Simulation summary

ordered Mg0.125Zn0.875S0.625Se0.375 (space group P3m1), neutral Se monovacancy (V_Se) (site 2 of 3), 48-site supercell, all Δμ = 0 relative to the elemental phases; PET-OMAD-S (machine-learned potential); defect formation energy: 3.0 eV
Al1 N1 Ti1 (space group I-4m2), (100) surface plane, 4.2 Å thick film; LDA; density of states within about 0.2 eV of the Fermi level: 0.830 states/eV per atom
Co1 Rh1 Se4 Ti1 (space group Cm), (010) surface plane, 3.5 Å thick film; PBEsol; net moment: 0.0 μB per atom
Al2 Cr1 Mn1 (space group P4mm), (110) surface plane, 10.2 Å thick film; optB86b-vdW (remark: doubtful: it includes the strain energy of another functional's geometry); surface energy: 2.1 J/m²
Al5 Co1 Pd4 (space group P4/mmm); r2SCAN; transverse speed of sound in a polycrystal: 3.068 km/s; elastic Debye temperature: 427.6 K
Ag5 In2 Sn1 (space group Pmmm), neutral Ag monovacancy (V_Ag) (site 2 of 4), 32-site supercell, all Δμ = 0 relative to the elemental phases; SevenNet-0 (machine-learned potential); defect formation energy: -0.1 eV
KLaNb2O6 (space group I-42m), (100) surface, 5.6 Å film; PBEsol; work function: 3.0 eV
S7 Sn3 Te1 Zr1 (space group P3m1), neutral Sn monovacancy (V_Sn) (site 1 of 3), 36-site supercell, all Δμ = 0 relative to the elemental phases; HSE06+D3(BJ) (remark: doubtful: it includes the strain energy of another functional's geometry); defect formation energy: 0.8 eV
SnGe3Se3Te (space group Cm); rSCAN (remark: doubtful); mean electron mass: 0.24 electron masses
Al1 Au1 S2 (space group P4_2/m), (101) surface plane, 16.7 Å thick film; PBEsol+D3(BJ); electron affinity: 3.8 eV
Al2 Co1 S4 (space group I4_1/amd), As incorporated on the S sublattice (As_S), on 1 of 16 sublattice sites; OFR2 (remark: not the ground state; doubtful: the moment doesn't fit the electron count, so bands are partly filled on this k-mesh); net spin moment of the cell: 11.22 μB; largest spin moment on one atom: 2.340 μB
CuCd2GaS4 (space group I-42m); r2SCAN; hole mass (harmonic mean over directions): 0.676 m_e
Y3Pt2Ni, (110) film, about 12 Å thick ({110} on the underlying cubic axes), with Co for the outermost Pt; HSE03; work function: 3.3 eV
Nb2CSSe, neutral Se vacancy in a sheet, 35-atom cell; HSE06; density of states within about 0.4 eV of the Fermi level: 0.235 states/eV per atom
Hf3Ti2Ge3 (space group P63/mcm), neutral Ti vacancy, 32-atom cell, from the pure elements; PET-MAD-S 1.6 (machine-learned potential); defect formation energy: 2.5 eV
Al3 Ir2 (space group P-3m1), neutral Kr at an interstitial site (Kr_i), supercell of 45 atoms, under aluminum-rich conditions; OFR2 (remark: doubtful: it includes the strain energy of another functional's geometry); defect formation energy: 4.1 eV